First-principles data

We ran r2SCAN meta-GGA on CaGa2In6 in C2/m and found that its ρλ figure of merit along the worst transport axis is 22.4 ×10⁻¹⁶ Ω m².
When Cu5MgSc6 in Cmmm is calculated with r2SCAN meta-GGA, the ρλ figure of merit along the worst transport axis is 13.5 ×10⁻¹⁶ Ω m².
We ran r2SCAN meta-GGA on Lu2CH2 in P-3m1 and found that its ρλ figure of merit along the worst transport axis is 79.7 ×10⁻¹⁶ Ω m².
When Cu3Ga in I4/mmm is calculated with r2SCAN meta-GGA, the ρλ figure of merit along the worst transport axis is 6.98 ×10⁻¹⁶ Ω m².
When LaSb2Sc in R-3m is calculated with r²SCAN+rVV10, the ρλ figure of merit along the worst transport axis is 75.5 ×10⁻¹⁶ Ω m².
We ran r2SCAN meta-GGA on Ag2AlZr2 in Cmmm and found that its ρλ figure of merit along the worst transport axis is 43.7 ×10⁻¹⁶ Ω m².
When Zr3Co in Cmcm is calculated with r2SCAN meta-GGA, the ρλ figure of merit along the worst transport axis is 39.8 ×10⁻¹⁶ Ω m².
We ran r2SCAN meta-GGA on Co3Hf2Zn2 in C2/m and found that its ρλ figure of merit along the worst transport axis is 30.8 ×10⁻¹⁶ Ω m² and its charge-current spin polarization Pj is 88 %.
We ran r2SCAN meta-GGA on AgCa2Pd4Sn3 in P-4m2 and found that its ρλ figure of merit along the worst transport axis is 24.3 ×10⁻¹⁶ Ω m².
We ran r2SCAN meta-GGA on Al4Ga2Zn in P21/m and found that its ρλ figure of merit along the worst transport axis is 8.34 ×10⁻¹⁶ Ω m².
We ran r2SCAN meta-GGA on Mg2PdIn in P63/mmc and found that its ρλ figure of merit along the worst transport axis is 18.1 ×10⁻¹⁶ Ω m².
We ran r2SCAN meta-GGA on CuS10Zr5 in P1 and found that its ρλ figure of merit along the worst transport axis is 142 ×10⁻¹⁶ Ω m².
When Ge3Ni4PY2 in P4mm is calculated with r2SCAN meta-GGA, the ρλ figure of merit along the worst transport axis is 14.1 ×10⁻¹⁶ Ω m².
When GePd2Pt in Fmmm is calculated with r2SCAN meta-GGA, the ρλ figure of merit along the worst transport axis is 57.2 ×10⁻¹⁶ Ω m².
We ran r²SCAN+rVV10 on Br6Cs2PbTl in P21/c and found that its ρλ figure of merit along the worst transport axis is 72.3 ×10⁻¹⁶ Ω m².
When Co4Ni15Al in P4/mmm is calculated with r2SCAN meta-GGA, the ρλ figure of merit along the worst transport axis is 14.8 ×10⁻¹⁶ Ω m² and the charge-current spin polarization Pj is 60 %.
We ran r2SCAN meta-GGA on Cu3La2Zn2 in C2/m and found that its ρλ figure of merit along the worst transport axis is 23.5 ×10⁻¹⁶ Ω m².
When Fe4RhIr3 in Pmmm is calculated with r2SCAN meta-GGA, the ρλ figure of merit along the worst transport axis is 55.9 ×10⁻¹⁶ Ω m².
We ran r2SCAN meta-GGA on Co2Mg3Sc2 in Cmmm and found that its ρλ figure of merit along the worst transport axis is 168 ×10⁻¹⁶ Ω m².
We ran r2SCAN meta-GGA on CaLa2Rh4Sb3 in P-4m2 and found that its ρλ figure of merit along the worst transport axis is 37.4 ×10⁻¹⁶ Ω m² and its charge-current spin polarization Pj is 17 %.
We ran r2SCAN meta-GGA on CaGe4Ir4Y in P4/mmm and found that its ρλ figure of merit along the worst transport axis is 23.0 ×10⁻¹⁶ Ω m².
When Al4Ca3Pd4 in Immm is calculated with r2SCAN meta-GGA, the ρλ figure of merit along the worst transport axis is 24.8 ×10⁻¹⁶ Ω m².
We ran r2SCAN meta-GGA on Ga5Mg2Pt3 in Cmc21 and found that its ρλ figure of merit along the worst transport axis is 23.0 ×10⁻¹⁶ Ω m².
When AuIr4Ta5 in P4/mmm is calculated with r2SCAN meta-GGA, the ρλ figure of merit along the worst transport axis is 13.3 ×10⁻¹⁶ Ω m².
When IrNiSn2 in P-3m1 is calculated with r2SCAN meta-GGA, the ρλ figure of merit along the worst transport axis is 15.6 ×10⁻¹⁶ Ω m².
When Ba4PdBi8 in Pmm2 is calculated with r²SCAN+rVV10, the ρλ figure of merit along the worst transport axis is 129 ×10⁻¹⁶ Ω m².
We ran r2SCAN meta-GGA on GeMg2Rh4Sn in P4/mmm and found that its ρλ figure of merit along the worst transport axis is 17.8 ×10⁻¹⁶ Ω m².
We ran r²SCAN+rVV10 on AgSe4Te2 in P-1 and found that its ρλ figure of merit along the worst transport axis is 40.8 ×10⁻¹⁶ Ω m².
We ran r²SCAN+rVV10 on SeTe4Y5 in I4/mmm and found that its ρλ figure of merit along the worst transport axis is 154 ×10⁻¹⁶ Ω m².
When Cu2GaY in P63/mmc is calculated with r2SCAN meta-GGA, the ρλ figure of merit along the worst transport axis is 16.5 ×10⁻¹⁶ Ω m².
We ran r2SCAN meta-GGA on C4SiV16 in C2/m and found that its ρλ figure of merit along the worst transport axis is 25.5 ×10⁻¹⁶ Ω m².
We ran r2SCAN meta-GGA on Ni7Si8 in P2/m and found that its ρλ figure of merit along the worst transport axis is 43.7 ×10⁻¹⁶ Ω m².